Calculated properties

## RbAgCl₂ (P4/nmm)
DFT-LDA results
m_e*: 0.33 m0